Simulation summary

c-Zr3N4, temperature: 300, doping: 20 | scattering in proportion to the density of states in r2SCAN with spin-orbit coupling | Seebeck coefficient α with DOS-proportional scattering at an n-type carrier density of 10²⁰ cm⁻³ and 300 K: -56 uV/K | Seebeck coefficient at 300 K and a hole concentration of 10²⁰ cm⁻³ (scattering rate proportional to the DOS): 101 uV/K
O6 Sb2 Zn1 in P-31m, No. 162 | DFT (r2SCAN) | modulus of rigidity (G): 58 GPa | modulus of elasticity in tension: 154 GPa
Bi2CoFeO6 in R3 | hybrid DFT (HSE06) | calculated bandgap energy: 3.0 eV
Ca1 La1 Ru1(114) surface in P4/mmm, No. 123 | DFT (r2SCAN) | γ_surf: 0.5 J m-2
Ca3Rh5In in P-3m1 | DFT (r2SCAN) | crystal density: 7.45 g/cm3 | energy above the convex hull of competing phases: -7 meV/atom | atomisation energy per atom: 4.49 eV/atom | electronic DOS g(E_F): 0.56 per eV per atom
ordered Sr0.5Ca0.5O in P4/mmm, No. 123 | DFT (r2SCAN) | magnetic moment: 0.0 μB per atom
Ge1 Ni2 Sr1 in P63/mmc, No. 194 | DFT (r2SCAN) | modulus of rigidity (G): 36 GPa | modulus of elasticity in tension: 94 GPa
Br2 Pd1 in R-3, No. 148 | DFT (r2SCAN) | K_0: 9 GPa
Al1 Ga1 O6 Te1 in P-31c, No. 163 | DFT (r2SCAN) | highest principal lattice thermal conductivity (LTC) at 300 K from an r2SCAN phonon BTE calculation: 13.48 W/mK
B2 Ni1 Ta1(210) surface in Pnma, No. 62, non-spin-polarized | DFT-PBEsol | γ_surf: 3.0 J m-2
Mg4 O5 V1 in I4/m, No. 87, temperature: 300 | r2SCAN+U | relative weight of four-phonon processes in the scattering of heat-conducting phonons at 300 K (r2SCAN+U Boltzmann transport): 6.1 % | r2SCAN+U BTE phonon MFP at 50% thermal conductivity accumulation at 300 K: 71.5 nm | gain in phonon thermal conductivity at 300 K with a single isotope per element (r2SCAN with a Hubbard U): 5.2 %
Ge3 Ni5 in P-62m, No. 189 | DFT (r2SCAN) | ΔH_f: -0.2 eV/atom
Cs3 O4 V1 in Pnma, No. 62, temperature: 300 | Boltzmann equation in r2SCAN | mean relative phonon linewidth at 300 K (BTE, r2SCAN): 13.93 %
ordered Mg0.6Hg0.1Zn0.3 in P63mc, No. 186 | DFT (r2SCAN) | calculated bandgap energy: 0.0 eV
D022 TiAl3 | DFT (r2SCAN) | λ⟨ω²⟩ (r2SCAN, with any SOC correction): 192 meV² | ω_log (r2SCAN, with any SOC correction): 30.7 meV
Mg4 Ni1 O5 in I4/m, No. 87, temperature: 300 | Boltzmann equation in PET-OMat, on a structure that the potential relaxed and DFT didn't | directionally averaged lattice contribution to the thermal conductivity at 300 K (MLFF + BTE): 21.00 W/mK | largest principal value of the lattice thermal conductivity tensor at 300 K (machine learning interatomic potential, phonon BTE): 23.08 W/mK | lowest principal lattice thermal conductivity (LTC) at 300 K from a phonon BTE calculation with a machine learning potential (MLP): 19.95 W/mK | κ_ph anisotropy ratio (max/min, 300 K, MLFF + BTE): 1.16 | average lattice thermal conductivity without isotope scattering at 300 K from the Boltzmann transport equation with a machine-learned interatomic potential: 21.87 W/mK | MLIP-predicted mean relative line width of the phonon modes at 300 K from the Peierls-Boltzmann equation: 1.11 %
CdSnTe2 in I-42d, temperature: 300, bands: hse06, doping: 20 | r2SCAN's bands fitted to HSE06's (with spin-orbit coupling) | E_g used (HSE06+SOC, < 0 for band overlap): 0.54 eV
Co1 Cr1 Mg1 O4 in Imma, No. 74 | r2SCAN+U | crystal density: 4.75 g/cm3 | energy above the convex hull of competing phases: 12 meV/atom
In1 S1 in Pbca, No. 61 | DFT (r2SCAN) | crystal density: 4.69 g/cm3 | energy above the convex hull of competing phases: 8 meV/atom | atomisation energy per atom: 3.37 eV/atom; vs observed: In1 S1 (Pnnm): density = 5.18 g/cm³
C3 Nb2 Ti1(010) surface in Immm, No. 71 | DFT (r2SCAN) | E_vac − E_F: 3.6 eV
Ca1 Pb1 S2 in I41/amd, No. 141 | DFT (r2SCAN) | average effective mass of the heavier carrier: 0.29 m_e
Si4 Ta1 W1(211) surface in P4/mmm, No. 123 | DFT (r2SCAN) | γ_surf: 2.4 J m-2
Sb2 Zn1 in P21/c, No. 14, temperature: 600, bands: hse06, carriers: electrons, doping: 19 | AMSET without the carriers' screening of phonons (r2SCAN's bands fitted to HSE06's, with spin-orbit coupling) | electron POP scattering rate at 600 K (undoped crystal): 16.0 per ps | n-type Seebeck coefficient S (10¹⁹ cm⁻³, 600 K, AMSET): -321 uV/K
Cs3 S3 Sc1 Se3 Y2 in Cm, No. 8 | DFT (r2SCAN) | modulus of rigidity (G): 26 GPa | modulus of elasticity in tension: 64 GPa